Calculated properties

orthorhombic TiMoGe2 (Imm2, no. 44); WC (remark: doubtful: it includes the strain energy of another functional's geometry); formation energy: -0.20 eV per atom
orthorhombic Al3InAsBi3 (Pmm2, no. 25); HSE06; formation energy: -0.13 eV per atom
cubic Ag4Si (Im-3m, no. 229); GGA-PBEsol; formation energy: 0.19 eV per atom
K2TaNbO6 (Imm2); HSE06; formation energy: -2.66 eV per atom
tetragonal CsAgHgSe2 (I-4m2, no. 119); LAK; formation energy: -0.56 eV per atom
KCdP (P-6m2); LDA; formation energy: -0.38 eV per atom
beta-molybdenum digermanide (I4/mmm, no. 139); optB88-vdW; formation energy: 0.05 eV per atom
trigonal Cd5ZnS4Te2 (P3m1, no. 156); PET-OMat-S (machine-learned potential); formation energy: -0.54 eV per atom
tetragonal MgYScPt2 (I-4m2, no. 119); GGA-PBEsol; formation energy: -0.91 eV per atom
cubic NaAu3ZrSe4 (P-43m, no. 215); GGA-PBEsol; formation energy: -0.58 eV per atom
tetragonal Zn2SnSiAs4 (I-4, no. 82); HSE06; formation energy: -0.27 eV per atom
tetragonal HfMoSn (I4mm, no. 107); r²SCAN; formation energy: -0.18 eV per atom
cubic Hf3Bi (Pm-3n, no. 223); r²SCAN+rVV10; formation energy: -0.07 eV per atom
SiCl4 (I-42m); r²SCAN (remark: doubtful: it includes the strain energy of another functional's geometry); formation energy: -1.42 eV per atom
TaZr2 (I4/mmm); MACE-MPA-0 (machine-learned potential); formation energy: 0.14 eV per atom
MgAl2Te4 (P-42m); LDA; formation energy: -0.52 eV per atom